Simulation summary

Task: estimate the PBEsol result for Si: silicon with 1 C and 2 Si added, structure 416a2b.
Answer: relative energy (starting structure = 0) -0.35 eV